{"formula": "Hf–Ti–O glass (20.7 at.% Hf, 12.7 at.% Ti and 66.7 at.% O)", "xc": "r2SCAN+rVV10", "remark": "a learned potential made the glass", "dens. [g/cm3]": 7.41}
{"formula": "amorphous La53Si26Al21 oxide", "xc": "r2SCAN+rVV10", "remark": "a learned potential made the glass", "specific heat capacity in the harmonic approximation at 500 K [J g⁻¹ K⁻¹]": 0.507, "specific heat capacity in the harmonic approximation at 600 K [J g⁻¹ K⁻¹]": 0.527}